Calculated properties

CsTbTe4 (space group P4/nbm) was studied in r2SCAN+rVV10, where its atomic volume equals 36.8 Å3/atom.